Simulation summary

a free-standing (011) film of 8 cation layers cut from non-polar orthorhombic (Pbcn) ZrO2, indexed on a 5.0 × 5.6 × 5.2 Å cell, with 3 H2O taken up on each face per 38 Å² cell; LDA on r2SCAN+rVV10 geometries (remark: not checked against measurements); total energy of the corresponding bulk phase relative to the bulk m-phase (P21/c) 198.1 meV per cation
a free-standing (112) film of 3 cation layers cut from tetragonal (P42/nmc) HfO2, indexed on a 3.6 × 3.6 × 5.2 Å cell, bare, held to its symmetry; r2SCAN on r2SCAN+rVV10 geometries (remark: not checked against measurements); total energy of the corresponding bulk phase relative to the bulk m-phase (P21/c) 147.5 meV per cation
free-standing Hf₀.₅Zr₀.₅O₂ slab (parent phase: polar orthorhombic Pca21, orientation: (011), cation layers: 8), spontaneous polarization along c, Hf/Zr/Hf/Zr plane sequence, top and bottom surfaces each with 3 H₂O added per 37 Å²; LDA on r2SCAN+rVV10 geometries (remark: not checked against measurements); total energy of the corresponding bulk phase relative to the bulk m-phase (P21/c) 43.3 meV per cation